Calculated properties

Formula & Symmetry & Method & Mean electron effective mass [electron masses] \\
\hline
In5NP4 & I-4 & r2SCAN & 0.05 \\